DFT results

PET-MAD-S 1.6 (machine-learned potential) gives a (010) slab of Zr3Ru2Si4 [C2/m, #12] (film thickness 6.0 Å) a surface energy of 2.20 J/m2. HSE06 predicts that a (110) slab of GaAl2P3 [C2221, #20] (film thickness 5.2 Å) has a surface energy of 1.09 J/m2. SevenNet-l3i5 (machine-learned potential) predicts that a (100) slab of CoNi2Cu [I4/mmm, #139] (film thickness 3.5 Å) has a surface energy of 1.88 J/m2. r2SCAN+SOC predicts that the (11-20) surface of Zr2GaN [R3m] (6.4 Å film) (remark: doubtful: it includes the strain energy of another functional's geometry) has a surface energy of 1.76 J/m2. PBEsol predicts that a (10-10) slab of Y2Ni3Cu [P63/mmc, #194] (film thickness 8.8 Å) has a surface energy of 1.51 J/m2. MS0 predicts that a (100) slab of W2Al5 [P4/mbm, #127] (film thickness 18.2 Å) (remark: doubtful: it includes the strain energy of another functional's geometry) has a surface energy of 2.17 J/m2. SevenNet-0 (machine-learned potential) gives the (10-10) surface of VGaO3 [P63/mmc] (10.9 Å film) a surface energy of 1.03 J/m2. HSE06 predicts that the (101) surface of Sc3RhCo2 [P4/mmm] (11.8 Å film) (remark: doubtful: it includes the strain energy of another functional's geometry) has a surface energy of 2.06 J/m2. BEEF-vdW gives a (10-10) slab of Sc6IrAs2 [P-62m, #189] (film thickness 19.0 Å) (remark: doubtful: it includes the strain energy of another functional's geometry) a surface energy of 0.94 J/m2. SevenNet-0 (machine-learned potential) predicts that a (100) slab of BiInSe3 [Pnma, #62] (film thickness 9.8 Å) has a surface energy of 0.15 J/m2. HSE12 predicts that a (001) slab of SrPS4 [P-1, #2] (film thickness 14.9 Å) (remark: doubtful: it includes the strain energy of another functional's geometry) has a surface energy of 0.22 J/m2. LDA gives a (0001) slab of Co3Ga4 [R-3m, #166] (film thickness 6.4 Å) (remark: doubtful: it includes the strain energy of another functional's geometry) a surface energy of 1.69 J/m2. PBEsol predicts that a (100) slab of WTiSiGe3 [C2, #5] (film thickness 6.3 Å) has a surface energy of 1.69 J/m2. vdW-DF2 gives a (010) slab of BaCu2Al [Pmmn, #59] (film thickness 3.5 Å) a surface energy of 0.82 J/m2. r2SCAN+rVV10 gives the (001) surface of Tl3ClBr2 [Immm] (13.7 Å film) a surface energy of 0.24 J/m2. PBEsol predicts that the (100) surface of BaGaSbF [P4/nmm] (7.2 Å film) has a surface energy of 0.45 J/m2. PET-OMat-S (machine-learned potential) predicts that a (11-20) slab of ordered Cd0.25Zn0.75Se0.75Te0.25 [P3m1, #156] (film thickness 4.1 Å) has a surface energy of 0.13 J/m2. LDA+SOC gives a (100) slab of Sr2Cu2CoO2Se2 [I4/mmm, #139] (film thickness 3.9 Å) (remark: doubtful: it includes the strain energy of another functional's geometry) a surface energy of 0.92 J/m2. r2SCAN+SOC predicts that a (110) slab of V5Pd [C2/m, #12] (film thickness 11.4 Å) (remark: doubtful: it includes the strain energy of another functional's geometry) has a surface energy of 2.67 J/m2. HISS predicts that a (10-10) slab of Ti3Cu4Ge2 [P-62m, #189] (film thickness 5.3 Å) (remark: doubtful: it includes the strain energy of another functional's geometry) has a surface energy of 2.20 J/m2. r2SCAN+SOC predicts that the (110) surface of half-Heusler HfRhAs [F-43m] (12.7 Å film) has a surface energy of 1.85 J/m2. r²SCAN predicts that a (001) slab of Ba2PdO3 [Immm, #71] (film thickness 13.2 Å) has a surface energy of 0.50 J/m2. HSE06 gives a (010) slab of V5Si [Cmmm, #65] (film thickness 6.1 Å) (remark: doubtful: it includes the strain energy of another functional's geometry) a surface energy of 3.31 J/m2. PBEsol gives a (100) slab of ScNiCu [Cmcm, #63] (film thickness 5.9 Å) a surface energy of 1.80 J/m2. LDA predicts that a (11-20) slab of InSiO3 [P-31m, #162] (film thickness 4.8 Å) (remark: doubtful: it includes the strain energy of another functional's geometry) has a surface energy of 1.17 J/m2. PET-OMat-S (machine-learned potential) predicts that the (11-20) surface of YScCSe [P63mc] (9.0 Å film) has a surface energy of 1.26 J/m2. PBEsol gives a (001) slab of TlI3 [Pnma, #62] (film thickness 19.1 Å) a surface energy of 0.09 J/m2. r2SCAN+D3(BJ) predicts that a (10-10) slab of SnAs [P63/mmc, #194] (film thickness 3.4 Å) has a surface energy of 0.72 J/m2. r²SCAN predicts that the (11-20) surface of MgCd2Se2Te [P3m1] (6.6 Å film) has a surface energy of 0.37 J/m2. MACE-MPA-0 (machine-learned potential) gives the (010) surface of InGa3N3As [Cm] (3.5 Å film) a surface energy of 0.29 J/m2. HSE06 predicts that the (100) surface of Sr2Pt2Sn [C2/c] (9.8 Å film) (remark: doubtful: it includes the strain energy of another functional's geometry) has a surface energy of 0.75 J/m2. LDA predicts that a (110) slab of MnAgAl2 [P4/mmm, #123] (film thickness 3.9 Å) (remark: doubtful: it includes the strain energy of another functional's geometry) has a surface energy of 1.86 J/m2.